We ran HSE06 on substitutional Mg adjacent to a C self-interstitial in diamond (carbon) (charge -1, spin 1/2, about Cs symmetry, nucleus: C with 4 C at 1.46 to 1.59 Å, 2.22 Å from the atom with the most spin, mean of 2 alike) and found that its principal ¹³C hyperfine coupling constant of smallest magnitude is 57.4 MHz, its middle principal component of the carbon-13 HFC tensor (ordered by magnitude) is 58.5 MHz, its A(¹³C) principal value (largest in magnitude) is 75.1 MHz and its core-polarization contribution to the ¹³C isotropic hyperfine coupling constant is -4.28 MHz.
When an In atom (bonded to 6 O at 2.12 to 2.19 Å) in amorphous In-Ga-O with In:Ga = 1:2 (quenched structure 6, no defects) is calculated with r2SCAN (remark: such values missed their lab check, which had only other elements; a learned potential made the glass), the C_Q(¹¹⁵In) is 104 MHz and the electric field gradient asymmetry parameter is 0.40.
When an O vacancy near the interface between monoclinic HfO2(001) and amorphous SiO2, HfO2 on top (z = 6.2 Å into amorphous SiO2, with z = 0 at interface 1) is calculated with HSE06 (remark: one site in one model; shallow levels aren't counted; includes a wider rearrangement of the stack), the equilibrium defect charge state for EF at the monoclinic HfO2 VBM is 2 e and the stable charge state at EF = E_CBM of monoclinic HfO2 is 0.00 e.
When Al on Hf's site next to N on O's site in HfO2 (Pca21) (charge +1, spin 1/2, on the O site with 3 Hf at a mean 2.10 Å, about C1 symmetry, nucleus: Hf with 7 O at 2.09 to 2.29 Å, 3.12 Å from the atom with the most spin) is calculated with r2SCAN on HSE06 geometries (remark: the electron may be partly the host's own), the net spin within the atom's Voronoi cell is 0.008 electrons.
When W replacing Ni at the coincidence-site interface joining the (110) face of NiAl to a graphene bilayer (one solute atom per 1.04 nm², matched at 9:20 surface cells, rotated by 30°, graphene strained by 0.8% and -1.2%) is calculated with r2SCAN+rVV10 (remark: the same calculation in r2SCAN missed its lab check; an idealized interface, with no sites tried inside the graphene), the Δ(2γ_int) per solute atom in the Rice-Wang model, solute on the NiAl fracture surface (negative = embrittling) is 0.06 eV and the solute-induced change in the work of separation per unit area, with the solute left on the NiAl fracture surface is 0.01 J m-2.
When a substitutional Sc impurity at the Zr site in hafnium zirconate (Cmmm, no. 65) (chemical potentials referenced to the elemental phases) is calculated with rev-vdW-DF2 with HSE06 band edges (remark: not checked against measurements), the E_form (EF at midgap) is 0.47 eV and the q minimizing the formation energy E_f(q) at EF = Eg/2 above the VBM is -1 e.
When W on In's site next to Zn on Ga's site in InGaZnO4 (P2/m) (with its cations ordered, on the In site with 6 O neighbours at a mean 2.19 Å, net spin 0 μB at charge +2 and 1 μB at charge +1) is calculated with HSE06 (remark: such barriers missed their lab check, and real ones can be far lower), the electron capture barrier Eb (classical, CCD, initial charge state q = +2) is 0.09 eV and the classical hole-capture energy barrier from the crossing of the configuration-coordinate curves, initial charge +1 is 0.88 eV.
When the band of the bend of OH bonded to two Al (mixed with the bend of OH bonded to two Al and Mo; the highest in wavenumber of 7 such; one mode per cell) at the reacting site before the step O-H* + (O)2MoF4* → (O)3MoF3* + HF (earlier: MoF6 binds at O-H and loses F as HF, then the grafted group loses F as HF to another O-H) on (0001)-oriented α-Al2O3 with a hydroxylated surface (15.3 bridging OH sites/nm²) (supercell cross-section 1.4 nm²) is calculated with rev-vdW-DF2 (remark: not checked against measurements), the infrared intensity I⊥ (per cell, field perpendicular to the surface plane) is 0.7 km/mol.
When an O atom (neighbours Ga at 1.86 Å (which has 4 O), Ga at 1.87 Å (4 O), In at 2.10 Å (4 O); 2.46 Å from the defect) at interstitial H (charge -1; as H on metal; nearest metals Ga at 1.8 Å, In at 1.9 Å, Ga at 2.8 Å, Ga at 3.0 Å and Zn at 3.2 Å) in a-InGaZnO (In:Ga:Zn = 1:4:1) is calculated with HSE06 ΔSCF on r2SCAN geometries (remark: not checked against measurements; a learned potential made the glass; usually not the lowest form at this charge; without the cell's charged background, about 0.2 eV higher per unit of positive charge), the ΔBE(O 1s) relative to the O mean in the defect-free film is -0.48 eV.
When a substitutional C impurity at the Zn site in cubic zinc telluride (N_defect = 1E+20 cm-3, zero defect charge) is calculated with PBEsol (partly with r2SCAN force constants) + T-matrix and Boltzmann transport (remark: the same calculation in r2SCAN missed its lab check; from a small supercell, whose images affect the defect strongly), the κ_lat at 300 K with boundary scattering (L = 20 nm) is 2.38 W/(m K), the κ_lat at 300 K with boundary scattering (L = 100 nm) is 4.48 W/(m K) and the κ_lat at 300 K with boundary scattering (L = 1000 nm) is 7.88 W/(m K).
When an H on metal at an O vacancy holding two H (charge 0) in amorphous In-Ga-O with In:Ga = 3:1 is calculated with HSE06 on r2SCAN geometries (remark: such values missed their lab check, which had only other elements; a learned potential made the glass), the unsigned quadrupolar coupling C_Q of the ²H nucleus, average of 16 sites is 0.071 MHz, the minimum magnitude of the ²H quadrupolar coupling constant C_Q over 16 sites is 0.033 MHz, the upper end of the range of ²H C_Q magnitudes at 16 sites is 0.108 MHz, the standard deviation (1σ) of the magnitude of the ²H quadrupolar coupling constant C_Q over 16 sites is 0.021 MHz, the mean magnitude of the nuclear quadrupole coupling constant C_Q of ²H over the 6 sites bonded to 2 In is 0.060 MHz and the ⟨abs(C_Q)⟩ of ²H over 7 sites bonded to 1 In and 1 Ga is 0.084 MHz.
When ferroelectric orthorhombic HfO2 (space group Pca21) with 3.12% of the anion sites occupied by Se (Hf32O62Se2 cell relaxed to zero stress, spatially uniform P reversal passing through the tetragonal configuration) is calculated with HSE06 on r2SCAN+rVV10 geometries (remark: the tetragonal structure is distorted), the calculated band gap (at the transition state) is 3.18 eV.
We ran HSE06 ΔSCF on r2SCAN+rVV10 geometries on a C atom (in C8H24HfN4; bonded to 3 H and N; C-N 1.45 Å; one of 6 alike) of reacted Hf(NMe2)4 (turned into C8H24ClHfN4 (with Cl from the slab, on Ge)) on Ge(100)-(2×1) with two Cl atoms per dimer, one at each end (coverage = 0.78/nm2) (remark: its lab check passed, but had no case like this; other products may be lower) and found that its C 1s BE (vs. E_vac of the adsorbate-free surface, one-point calibration to experiment) is 290.74 eV.
We ran harmonic transition-state theory on r2SCAN+rVV10//rev-vdW-DF2 on HCOOH* → CHOH* + O* on Ru(0001) precovered with 5.9 CH3/nm² (cell cross-section 1.02 nm^2) (remark: the same calculation in rev-vdW-DF2 missed its lab check on clean surfaces' barriers; any barrier to entering the layer is left out) and found that its decadic logarithm of the reactive sticking coefficient at 300 °C in the absence of blocking by the layer is -5.7.
When H at an interstitial site near the interface between (001)-oriented bixbyite In2O3 and an amorphous Al2O3 overlayer (depth 1.3 Å in bixbyite In2O3 (from interface 2), 1 O neighbours at q = +1, 1 In neighbours at q = -1) is calculated with r2SCAN (remark: one site in one model; shallow levels aren't counted), the q (stable for all EF in the bixbyite In2O3 gap) is 1 e.
We ran RPBE//r2SCAN+rVV10 on the etch step (*O)2SiF2 + Cl(g) → (*O)SiClF2 + *O• (Cl• breaking the Si-O back bond, from the Si side; once the site has reacted with 1 HF) on (101) surface of α-cristobalite SiO2 with 4.9 F/nm² (1.63 nm^2 surface supercell) (remark: r2SCAN+rVV10 missed its lab check on barriers; semilocal DFT tends to lower or remove radicals' barriers) and found that its intrinsic activation energy (relative to the adsorbed reactant) is 1.11 eV, its backward reaction barrier is 0.40 eV and its overall barrier (largest rise from any state to a later one) is 1.24 eV.
We ran r2SCAN+rVV10 on the etch step *GaCl + *N + HF(g) + HF(g) → *GaCl-F + *N-H + HF(g), where F is shared with Ga and Ga (HF splitting its H-F bond over GaCl and N, with a second HF as the proton's relay) on GaN (0001) slab carrying 0.75 Cl per top Ga (N site with initial N–Ga bond lengths of 1.93, 1.94, 1.95 and 1.98 Å, cell area 1.05 nm²) (remark: not checked against measurements; other bonds change too; the polar slab has an unscreened field; the product isn't quite the equation's) and found that its ΔE_rxn (separated reactants → separated products) is 0.50 eV and its reaction energy with products still adsorbed, relative to the separated reactants is 0.30 eV.
When the reaction O(g) → O(surface) on Rh(111) + 1.3 O/nm² (adsorbed on the bare surface) (0.75 nm^2 surface supercell) is calculated with rev-vdW-DF2//r2SCAN+rVV10 (remark: r2SCAN+rVV10 missed its lab check; its electronic state is in doubt; r2SCAN+rVV10's magnetism here may be an artefact), the mean energy change of the reaction on going from zero to this coverage is -5.29 eV.
We ran r2SCAN on a substitutional Sn impurity at the Ga site adjacent to a Ga vacancy defect in zinc-blende gallium monoarsenide (F-43m, no. 216) (minimum-energy configuration at every charge state) and found that its (0/-) CTL above the VBM is 0.15 eV, its linear pressure coefficient of ε(0/-1) − E_VBM is -9 meV/GPa and its d[EC − ε(0/-1)]/dP is 119 meV/GPa.
When the reaction Si-H + H2S → Si-SH + H2 of one molecule with one Si-H bond in hydrogenated amorphous silicon-carbon alloy (a-SiC:H) with 42 at.% H (model composition Si40C44H60) (lowest value found among bonds of this type) is calculated with PBE0-D3(BJ) on r2SCAN+rVV10 geometries (remark: the same calculation in r2SCAN+rVV10 missed its lab check on reaction energies; the glass is a bond-switching model), the ΔE_rxn (vs. free molecule + empty glass, by-product removed to the gas phase, negative = favourable) is -0.79 eV.
We ran r2SCAN molecular dynamics on the recoil ejection of Ti from the surface of bare TiN(100) + 8.4 O/nm² (outward kick perpendicular to the surface on the Ti atom (1 Ti-N plus 4 Ti-O surface bonds, 0.25 Å below the top atom), 0.71 nm² supercell at 0 K, one trajectory after 19.31 eV recoil) and found that its site-projected magnetic moment of the Ti (atomic spheres) at 6.19 fs is 0.00 Bohr magnetons, its site-projected magnetic moment of the Ti (atomic spheres) at 12.76 fs is 0.83 Bohr magnetons, its site-projected magnetic moment of the Ti (atomic spheres) at 18.77 fs is 1.18 Bohr magnetons, its site-projected magnetic moment of the Ti (atomic spheres) at 27.25 fs is 1.73 Bohr magnetons, its site-projected magnetic moment of the Ti (atomic spheres) at 37.78 fs is 2.02 Bohr magnetons and its site-projected magnetic moment of the Ti (atomic spheres) at 48.25 fs is 2.14 Bohr magnetons.
When Ga on Si's site next to Si on C's site in 4H-SiC (P63mc) (4H polytype, charge 0, spin 1/2, on the hexagonal site of Si and the quasi-cubic site of C, about Cs symmetry, nucleus: C with 4 Si at 1.87 to 1.90 Å, 3.11 Å from the atom with the most spin, mean of 2 alike) is calculated with r2SCAN on HSE06 geometries (remark: in a test radical the isotropic part was over 25% off the all-electron value), the ¹³C Fermi contact term a is 14.2 MHz and the ¹³C anisotropic hyperfine parameter b (A∥ = a + 2b) is 5.55 MHz.
We ran PBEsol on neodymium-doped HfO2 in the polar Pca2_1 phase, Nd on 6.25% of cation sites with compensating V_O on 1.56% of O sites (+2% biaxially strained (111) film, disorder represented by a single Hf30Nd2O63 SQS, concerted polarization flip, polar and spacer layers exchanging roles) (remark: the same calculation in r2SCAN+rVV10 missed its lab check; another path to the same state is lower; real films switch at far lower fields) and found that its intrinsic switching field from the maximum slope of the energy path, forward is 11.8 MV/cm and its Ec,int from the path's maximum slope, backward direction is 11.9 MV/cm.
When a substitutional Rh impurity at the Ti site in tetragonal strontium titanium trioxide (I4/mcm, no. 140) (net spin moment: 2 μB for charge +1, 1 μB for charge 0) is calculated with HISS (remark: depends on the cell's size; may include a distortion of the host itself), the configuration-coordinate difference ΔQ between the q = +1 and q = 0 equilibrium geometries is 1.61 amu^½ Å and the largest atomic displacement between the +1 and 0 charge states is 0.10 Å.
When (K,Ta)-substituted perovskite CaTiO3 with 1 K_Ca and 1 Ta_Ti in a 8-f.u. cell (single stress-free SQS cell, P1) is calculated with r2SCAN+rVV10 (remark: not checked against measurements), the VBM O fraction is 0.96 and the normalized projection of the CBM onto Ti atoms is 0.92.
We ran r2SCAN-D4/SMD//B3LYP-D4 on the cleavage of the Si–O bond in SiH(CH3)2-OSiH3 (a model cluster for a silylated oxide or low-k dielectric) by aqueous HF2⁻ (associative pathway, 3 additional explicit waters, etchant concentration 1 mol/L) (remark: this method missed its lab check) and found that its complexation free energy at 25 °C (reactant complex minus separated reactants) is 28.9 kJ/mol, its ΔG_TS1 relative to the sum of the isolated reactants (Si–F bond making, T = 25 °C) is 81.3 kJ/mol, its Gibbs free energy of the intermediate (adduct) relative to the separated reactants at 25 °C is 48.1 kJ/mol, its free energy of the second transition state (Si–O bond breaking and hydrogen transfer) with respect to the isolated reactants at 25 °C is 63.3 kJ/mol and its relative free energy of the product complex (PC) at 25 °C, with the sum of the isolated reactants set to zero is 26.7 kJ/mol.
When the gas-phase ligand exchange Ru(C2H5)Cp(CO)2 + SiH2I2 → RuCpI(CO)2 + SiH2ICH2CH3 is calculated with ωB97X-D3(BJ), the S(products) − S(reactants) at 298 K and 1 bar is 10.9 J/(mol K) and the change in zero-point energy on reaction is -0.2 kJ/mol.
We ran LAK on r2SCAN geometries on an O atom (bonded to 2 In and 2 Zn; 3.15 Å from the defect) at an O vacancy (charge +2; the missing O was bonded to 2 In and 2 Zn; nearest metals In at 2.4 Å, In at 2.7 Å, Zn at 2.7 Å, Zn at 2.7 Å and Zn at 2.7 Å) in amorphous In-Zn-O with In:Zn = 1:1 (remark: such values missed their lab check; a learned potential made the glass) and found that its ¹⁷O QCC (C_Q) is -2.33 MHz.
When a substitutional Si impurity at the Zr site adjacent to an O vacancy defect in monoclinic zirconium(IV) oxide (charge +1, spin 1/2, on the O site with 3 Zr at a mean 2.09 Å, about C1 symmetry, nucleus: O with 1 Si at 1.68 Å and 2 Zr at 2.20 to 2.24 Å, 3.78 Å from the atom with the most spin) is calculated with PBEsol on HSE06 geometries (remark: this charge is never the stable one), the isotropic hyperfine interaction with the oxygen-17 nucleus is -5.23 MHz, the A_dip(¹⁷O) (A∥ = A_iso + 2A_dip) is -1.30 MHz, the CQ(¹⁷O) is -3.96 MHz and the net spin within the atom's Voronoi cell is 0.019 electrons.
When an O atom (bonded to 3 Ga; 2.85 Å from the defect) at an O vacancy holding one H (charge -1; as H on metal; the missing O was bonded to 2 Ga and 1 Zn; nearest metals Ga at 1.7 Å, Zn at 2.0 Å, Ga at 2.5 Å, Zn at 3.0 Å and Ga at 3.1 Å) in amorphous Ga-Zn-O with Ga:Zn = 2:1 is calculated with r2SCAN (remark: such values missed their lab check; a learned potential made the glass; metals trap two of the electrons), the ¹⁷O QCC (C_Q) is 5.13 MHz and the electric field gradient asymmetry parameter is 0.43.
When a Ga atom (bonded to 4 O; 3.25 Å from the defect) at an O vacancy holding two H (charge +2; as one H on metal and a hydroxyl; the missing O was bonded to 3 Ga; nearest metals Ga at 1.8 Å, Ga at 1.8 Å, Ga at 2.3 Å, Ga at 2.9 Å and Ga at 3.3 Å) in amorphous form of Ga2O3 is calculated with LAK on r2SCAN geometries (remark: such values missed their lab check; a learned potential made the glass), the nuclear quadrupole coupling constant C_Q of ⁷¹Ga is -13.2 MHz.
We ran TASK on V_C near the interface of SiO2 on the 4H polytype of SiC, (1-100) face (at a depth of 2.1 Å in the 4H-SiC from interface 2, site bound to 4 Si) (remark: one site in one model; the defect moves or rebonds away from this site; the same calculation in HSE06 missed its lab check) and found that its trap energy ET − EV for the +2/+1 transition, with EV of 4H-SiC is 1.37 eV and its trap energy ET − EV for the +1/0 transition, with EV of 4H-SiC is 1.90 eV.